Calculated properties

compound	symmetry	system	method	remark	result
monoclinic HfO2(010) between TiN(001) electrodes with 3.7 more O per nm²	-	added Si atom (bonded to 4 O at 1.61 to 1.69 Å; 3.6 Å into the monoclinic HfO2(010) from the electrode's outer plane) at Si on Hf's site (3.6 Å into the monoclinic HfO2(010) from the electrode's outer plane) in a stack	DFT-r2SCAN	one small model of the interface; includes a wider rearrangement of the stack	Bader charge of Si (ground state) 3.31 e; gain of electrons on the atom with a core hole (in the bands within about 1 eV of the Fermi level) 0.01
protolytic elimination of CH₄ from In(CH₃)₂(NH₂) + NH₃ to form In(CH₃)(NH₂)₂ in the gas phase	-	-	transition-state theory with Eckart tunneling on ωB97M-V//ωB97X-D3(BJ)	this method missed its lab check on rates	log10 of the reaction probability per collision (100 °C, high-pressure limit) -16.8; log10 of the reaction probability per collision (200 °C, high-pressure limit) -14.4; log10 of the reaction probability per collision (300 °C, high-pressure limit) -12.7; log10 of the reaction probability per collision (400 °C, high-pressure limit) -11.4
C (carbon)	Fd-3m, No. 227	substitutional rhodium atom (Rh_C), charge 0, spin 1/2, about C3v symmetry, nucleus: C with 3 C at 1.49 Å and 1 Rh at 1.83 Å, with the most spin	DFT-HSE06	-	isotropic ¹³C hyperfine coupling a 51.0 MHz; axial ¹³C hyperfine coupling b (A∥ = a + 2b) 42.5 MHz; net spin on the atom (in its Voronoi cell) 0.333 electrons; net s spin on the atom (in its PAW sphere) 0.014 electrons; net p spin on the atom (in its PAW sphere) 0.221 electrons
a-Al₂O₃ on a-In₃GaZn₂O₈	-	O atom (bonded to 3 Al at 1.73 to 2.06 Å; 4.7 Å from the defect's centre; 4.2 Å into the amorphous Al2O3 from the other interface) at an O vacancy (charge 0; 3.3 Å into the amorphous Al2O3 from the interface) in a stack	r2SCAN ΔSCF on HSE06 geometries	atoms' shifts narrowly missed their lab check; one small model of the interface	core-level O 1s binding-energy shift (relative to the same atom without the defect) -0.05 eV
zinc blende ZnTe	-	antimony-on-zinc substitution (Sb_Zn), lowest formation energy configuration for each q	DFT-r2SCAN	not checked against measurements	relaxation volume (charge +2, Fermi level at the valence band top) 31.9 Å³; relaxation volume (charge +2, Fermi level at the conduction band bottom) 64.3 Å³; slope of the formation energy with tensile biaxial strain in the (001) plane (charge +2, Fermi level at the valence band top) -91 meV/%; slope of the formation energy with tensile strain under uniaxial stress along [110] (charge +2, Fermi level at the valence band top) -45 meV/%
bare Co(0001)	-	surface Co atom (bonded to 9 Co, and to 2 C of the adsorbate; 0.1 Å above the adsorbate-free surface's top heavy atom; one of 2 alike) beside intact adsorbed Pt(MeCp)Me3, coverage 1.19 per nm²	RPBE ΔSCF on r2SCAN+rVV10 geometries	its lab check passed, but had no case like this; its calibration, in a metal, may not carry over; at best metastable, as a reacted form is lower; about the mean of a spin-split line	core-level Co 2p3/2 binding energy (from the Fermi level, calibrated to one measured line) 778.13 eV
ZnInGaO4	R3m	Mg on In's site, ordered model, charge -1	r2SCAN + T-matrix	not checked against measurements; the defect's scattering is probably a little low; a charged defect's resonance can depend on the cell's size; the real, disordered material conducts heat much less well	lowest resonant phonon-scattering frequency (sharp or broad, from the scattering phase shifts) 4.1 THz
SrZrO₃ perovskite (1 Mg_Zr + 1 O vacancy per 8 f.u.)	-	most stable configuration found, fully relaxed cell, P1 symmetry	r2SCAN+rVV10	not checked against measurements	share of O in the valence band edge 0.94; share of O in the conduction band edge 0.38; share of Sr in the conduction band edge 0.35; share of Zr in the conduction band edge 0.23
β-gallium(III) oxide	-	carbon–calcium defect pair (C_O–Ca_Ga), charge 0, spin 1/2, on the O site with 3 Ga at a mean 1.91 Å and the Ga site with 6 O at a mean 2.00 Å, about C1 symmetry, nucleus: O with 3 Ga at 1.83 to 1.99 Å, 2.71 Å from the atom with the most spin	r2SCAN on HSE06 geometries	-	quadrupole coupling eQVzz/h of ¹⁷O 4.60 MHz; net spin on the atom (in its Voronoi cell) 0.031 electrons
C diffusion along the Σ13 (31-40)[0001] symmetric tilt grain boundary in hcp Ru	-	-	DFT-PBEsol	the same calculation in r2SCAN missed its lab check	activation energy including any defect formation (along [0001]) 0.89 eV; activation energy including any defect formation (along [5-720]) 2.01 eV; activation energy in the easiest direction minus the bulk's -0.69 eV; activation energy in the easiest direction minus the bulk's, plus the segregation energy -1.99 eV
rhombohedral BTO	-	palladium-on-titanium substitution (Pd_Ti)	DFT-r2SCAN	the spin is unsure	local moment on the Pd atom (charge -2, in its PAW sphere) 1.32 μB
bare NiSi(010), in the setting Pnma, whose b is the shortest axis	-	surface Si atom (bonded to 4 Ni, and to S of the adsorbate; level with the adsorbate-free surface's top heavy atom) beside reacted BuSH (split into C4H9S (on Si) and H (on Si)), coverage 0.89 per nm²	r2SCAN on r2SCAN+rVV10 geometries	the thin slab distorts; the surface is metastable, as it has a lower form; other products may be lower	Bader charge of Si (ground state) 0.71 e; Bader charge of Si (with the core hole, counting its charge) -0.10 e